Cu2SnS3 [Cmc21]
functional: DFT-r2SCAN
interband ε2 (3 eV): 5.3
interband ε2 (5 eV): 9.8

V<sub>8</sub>N [P4<sub>2</sub>/mnm, no. 136]
functional: DFT-r2SCAN
interband ε2 (3 eV): 24
interband ε2 (5 eV): 8.7

Ba<sub>2</sub>InZrSe<sub>5</sub> [Cmc2<sub>1</sub>, no. 36]
functional: r2SCAN+rVV10
elastic constant (C44): 20.5 GPa
elastic constant (C55): 33.9 GPa
elastic constant (C66): 26.2 GPa

MnRhPuO6 [No. 15]
functional: r2SCAN+U
sizes of spin moments (with spin-orbit coupling, Mn): 3.41 μB
sizes of spin moments (with spin-orbit coupling, Pu): 2.12 μB
net spin moment (with spin-orbit coupling): 5.88 μB per formula unit

CrRh4 [I4/m]
functional: DFT-r2SCAN
colour CIELAB (L*): 89
colour CIELAB (a*): 1
colour CIELAB (b*): 1
colour CIELAB (C*): 2

Ni<sub>3</sub>Co<sub>3</sub>Te<sub>8</sub> [R-3m, no. 166]
functional: DFT-r2SCAN
remark: metallic, and in good metals electrons carry most of the heat
bulk over shear modulus: 2.27
longitudinal sound speed: 4.29 km/s
transverse sound speed: 2.26 km/s
mean sound speed: 2.53 km/s
Debye temperature: 272 K
minimum lattice thermal conductivity: 0.64 W/(m K)

Sc<sub>3</sub>Rh<sub>4</sub>Ga<sub>2</sub> [P-3m1, no. 164]
functional: DFT-r2SCAN
interband ε2 (0.5 eV): 24
interband ε2 (0.75 eV): 24
interband ε2 (1 eV): 38
interband ε2 (1.25 eV): 33
interband ε2 (1.5 eV): 24
interband ε2 (2 eV): 22

Ta<sub>3</sub>W<sub>3</sub>B<sub>4</sub> [Amm2, no. 38]
functional: DFT-r2SCAN
permittivity at 633 nm (ε1): 2.6
permittivity at 633 nm (ε2): 24

ZrInBi [I4/mmm, no. 139]
functional: r2SCAN+rVV10
interband ε2 (0.5 eV): 72
interband ε2 (0.75 eV): 43
interband ε2 (1 eV): 34
interband ε2 (1.25 eV): 26
interband ε2 (1.5 eV): 22
interband ε2 (2 eV): 21

Co<sub>2</sub>CrV<sub>3</sub>(PO<sub>4</sub>)<sub>6</sub> [P1, no. 1]
functional: r2SCAN+U
electron mass (at 11° from c): 15 m_e
electron mass (at 10° from the normal to the bc plane): 25 m_e
electron mass (at 14° from the normal to the ac plane): 35 m_e

BaCa<sub>2</sub>V<sub>2</sub>O<sub>8</sub> [R-3, no. 148]
functional: DFT-r2SCAN
quadrupole coupling size (Ca): 0.048 MHz
highest NQR line (Ca): 0.010 MHz
field gradient Vzz (V): -0.54 ×10²¹ V/m²
field gradient's asymmetry (V): 0.00
quadrupole coupling size (V): 0.673 MHz
highest NQR line (V): 0.144 MHz

NaSrBO<sub>3</sub> (sodium strontium orthoborate) [P2<sub>1</sub>/c, no. 14]
functional: DFT-r2SCAN
field gradient Vzz (Na): 1.02 ×10²¹ V/m²
field gradient's asymmetry (Na): 0.80
quadrupole coupling size (Na): 2.57 MHz
highest NQR line (Na): 1.42 MHz
field gradient Vzz (Sr): 3.93 ×10²¹ V/m²
field gradient's asymmetry (Sr): 0.66

AuAsO4 [C2/c]
functional: DFT-r2SCAN
electron mass (at 21° from c): 2.8 m_e
electron mass (at 21° from the normal to the bc plane): 4.8 m_e
electron mass (along b): 5.2 m_e

Sc4GaSnN [Cmcm]
functional: DFT-r2SCAN
sunlight absorbed by an opaque piece: 50 %
daylight through a 10 nm film: 32 %
width of hyperbolic range: 0.00 eV
mean interband ε2 from 800 to 2500 nm: 26

RbTl<sub>2</sub>HCl<sub>4</sub> [Fmm2, no. 42]
functional: r2SCAN+SOC
valence spin splitting: 0.00 meV
conduction spin splitting: 8 meV
conduction spin splitting coefficient α: 0.10 eV Å

Ba<sub>2</sub>W<sub>2</sub>N<sub>5</sub> [C2/m, no. 12]
functional: DFT-r2SCAN
elastic constant (C11): 170 GPa
elastic constant (C12): 105 GPa
elastic constant (C13): 50.1 GPa
elastic constant (C22): 217 GPa
elastic constant (C23): 82.2 GPa
elastic constant (C33): 131 GPa

Ca<sub>2</sub>Pt<sub>3</sub>Ga<sub>4</sub>Ge [P-4m2, no. 115]
functional: DFT-r2SCAN
states at Fermi level with spin-orbit coupling: 0.43 per eV per atom

CuCdCl<sub>4</sub>·4H<sub>2</sub>O [P-1, no. 2]
functional: r2SCAN+U+rVV10
electrons per atom (filled shells, Cu 3d): 9.2
band centre from the valence band top (filled shells, Cu 3d): -3.30 eV
electrons per atom (filled shells, Cd 4d): 10
band centre from the valence band top (filled shells, Cd 4d): -6.53 eV
electrons per atom (filled shells, O 2p): 5.0
band centre from the valence band top (filled shells, O 2p): -4.43 eV

InB<sub>4</sub>O<sub>7</sub> [Pmn2<sub>1</sub>, no. 31]
functional: DFT-r2SCAN
mean Bader charge (In): 1.48 e
mean Bader charge (B): 2.44 e
mean Bader charge (O): -1.61 e

Ba3SrBi6Se13 [P21/m]
functional: r2SCAN+rVV10
energy above hull: 0.0 meV/atom
cohesive energy: 3.73 eV/atom
density: 6.64 g/cm³
formation energy with spin-orbit coupling: -1.095 eV/atom

BaSrTa2O7 [Immm]
functional: DFT-r2SCAN
elastic constant (C11): 337 GPa
elastic constant (C12): 77.1 GPa
elastic constant (C13): 77.8 GPa
elastic constant (C22): 347 GPa
elastic constant (C23): 61.3 GPa
elastic constant (C33): 154 GPa

GdB<sub>6</sub>O<sub>9</sub>(OH)<sub>3</sub> [R3c, no. 161]
functional: DFT-r2SCAN
energy above hull: 0.0 meV/atom
cohesive energy: 6.20 eV/atom
density: 3.26 g/cm³

SrNi<sub>12</sub>Si<sub>6</sub> [R-3m, no. 166]
functional: DFT-r2SCAN
states at the Fermi level: 0.52 per eV per atom

Cu<sub>4</sub>AuZn<sub>3</sub> [Pmma, no. 51]
functional: DFT-r2SCAN
unscreened plasma energy of free electrons: 7.46 eV
least unscreened plasma energy over polarisations: 7.36 eV
lowest plasmon: 11.23 eV
plasmonic quality −ε1/ε2 at 633 nm: 2.6
sunlight absorbed by an opaque piece: 18 %
daylight through a 10 nm film: 43 %

C<sub>12</sub>H<sub>14</sub>BrCuN<sub>2</sub> [P-1, no. 2]
functional: r2SCAN+rVV10
elastic constant (C11): 16.6 GPa
elastic constant (C12): 9.3 GPa
elastic constant (C13): 13.3 GPa
elastic constant (C22): 30.0 GPa
elastic constant (C23): 12.0 GPa
elastic constant (C33): 24.5 GPa

K<sub>2</sub>Tc<sub>3</sub>Se<sub>6</sub> [C2/c, no. 15]
functional: DFT-HSE06
calculated least direct gap: 1.61 eV
calculated band gap with spin-orbit coupling: 1.58 eV

Ni<sub>4</sub>In [I4/m, no. 87]
functional: DFT-r2SCAN
magnetic moment: 0.32 μB/atom

LuBr3 [R-3]
functional: DFT-HSE06
calculated least direct gap: 5.47 eV
calculated band gap with spin-orbit coupling: 5.05 eV
calculated least direct gap with spin-orbit coupling: 5.39 eV

Cu<sub>3</sub>GeSeS<sub>3</sub> [Cm, no. 8]
functional: DFT-r2SCAN
states at the Fermi level: 0.58 per eV per atom

Li2ZnGeS4 [Pc]
functional: DFT-r2SCAN
shear modulus: 22.3 GPa
Young's modulus: 57.4 GPa
Poisson ratio: 0.29
density: 2.90 g/cm³
hydrostatic bulk modulus: 45.1 GPa
universal anisotropy index: 0.22
lab value: Li2ZnGeS4 (α, orthorhombic): density = 2.922 g/cm³ (calculated from X-ray cell)

CrTa<sub>3</sub>(PO<sub>4</sub>)<sub>6</sub> [R3, no. 146]
functional: r2SCAN+U
mean Bader basin volume (Cr): 7.5 Å³
mean Bader basin volume (Ta): 8.9 Å³
mean Bader basin volume (P): 2.8 Å³
mean Bader basin volume (O): 16.2 Å³

Au<sub>7</sub>InAl<sub>2</sub> [I4/mmm, no. 139]
functional: DFT-r2SCAN
states at the Fermi level per eV per atom of its element (Au 5d): 0.071
states at the Fermi level per eV per atom of its element (In 5s): 0.12
states at the Fermi level per eV per atom of its element (In 5p): 0.41
states at the Fermi level per eV per atom of its element (Al 3p): 0.32